Simulation summary

AlInSc4N6 (Cm) was studied in vdW-DF2, where its harmonic mean of the directional hole effective masses equals 0.763 mₑ.
Al2LuScSe6 (P21/c) was studied in DFT-PBEsol, where its harmonic mean of the directional hole effective masses equals 0.314 mₑ.
Cd2Sn3MgO6 (P4mm) was studied in DFT (r2SCAN), where its harmonic mean of the directional hole effective masses equals 0.871 mₑ.
Within DFT (r2SCAN), AlGaIn2Sb4 (P-4m2) is found to have a harmonic mean of the directional hole effective masses of 0.073 mₑ.
Within DFT-PBE, VTaO5 (Cm) (+4.5% [100] uniaxial strain, lateral dimensions fixed) is found to have a harmonic mean of the directional hole effective masses of 2.684 mₑ.
GaAlIn4Se3S3 (Cm) was studied in DFT (LDA), where its harmonic mean of the directional hole effective masses equals 0.380 mₑ.
AuCu2I3 (P3m1) (+1.2% uniaxial strain along [11-20]) was studied in DFT-PBEsol, where its harmonic mean of the directional hole effective masses equals 0.307 mₑ, its E(ε) − E(0) equals 0.362 meV atom⁻¹ and its longitudinal stress in uniaxial tension (+) or compression (−) equals 0.362 GPa.
Within DFT (r2SCAN), Pb5STe4 (I4/mmm) (ε_biax = +2% in the (001) plane, all other strains zero) is found to have a harmonic mean of the directional hole effective masses of 0.132 mₑ.
Within DFT-PBE, YPb2TaO6 (Amm2) (+4.5% uniaxial strain along [010], other dimensions held) is found to have a harmonic mean of the directional hole effective masses of 0.832 mₑ, an E(ε) − E(0) of 12.15 meV atom⁻¹ and a longitudinal stress in uniaxial tension (+) or compression (−) of 5.093 GPa.
antiperovskite Ca3NBi was studied in DFT-PBEsol, where its harmonic mean of the directional hole effective masses equals 0.113 mₑ.
MoTiLi2O6 (R3) (ε_biax = -3% in the (11-20) plane) was studied in DFT-PBE, where its harmonic mean of the directional hole effective masses equals 2.038 mₑ, its E(ε) − E(0) equals 13.35 meV atom⁻¹ and its average of the two in-plane principal stresses (tension taken as positive) equals -7.127 GPa.
Sr2CaCl6 (I4/mmm) was studied in DFT-PBE, where its harmonic mean of the directional hole effective masses equals 2.239 mₑ.
Within DFT-PBEsol, ScLa3O6 (P3m1) (remark: doubtful) is found to have a harmonic mean of the directional hole effective masses of 4.195 mₑ.
BaSrPbSnO6 (I-4) was studied in DFT-PBE (remark: doubtful), where its harmonic mean of the directional hole effective masses equals 2.951 mₑ.
GaAlP2 (Cm) (-1.2% uniaxial strain along [010]) was studied in DFT (r2SCAN), where its harmonic mean of the directional hole effective masses equals 0.370 mₑ, its E(ε) − E(0) equals 1.326 meV atom⁻¹ and its longitudinal stress in uniaxial tension (+) or compression (−) equals -1.740 GPa.
Within DFT-PBE, betaII-VLi3O4 (at 6 gigapascals) (remark: doubtful) is found to have a harmonic mean of the directional hole effective masses of 3.138 mₑ.